When an As monovacancy complexed with Zn incorporated on the Ga sublattice in zinc-blende gallium(III) arsenide [No. 216] (charge +1, spin 1/2, about Cs symmetry, nucleus: As with 4 Ga at 2.45 to 2.47 Å, 2.46 Å from the atom with the most spin, mean of 2 alike) is calculated with DD-PBE0 on HSE06 geometries (remark: this charge is never the stable one), the quadrupole coupling eQVzz/h of ⁷⁵As is 30.1 MHz and the net spin on the atom (in its Voronoi cell) is 0.038 electrons.